| crystal | space group | system | method | remark | isotropic ¹⁷⁷Hf hyperfine coupling a [MHz] | axial ¹⁷⁷Hf hyperfine coupling b (A∥ = a + 2b) [MHz] |
|---|---|---|---|---|---|---|
| monoclinic HfO2 | P21/c | C on O's site next to Zr on Hf's site, charge +3, spin 1/2, on the O site with 3 Hf at a mean 2.08 Å, about C1 symmetry, nucleus: Hf with 6 O at 2.06 to 2.19 Å and 1 C at 2.31 Å, 2.31 Å from the atom with the most spin | DD-PBE0 on HSE06 geometries | the isotropic part lacks core polarization | 17.3 | 11.0 |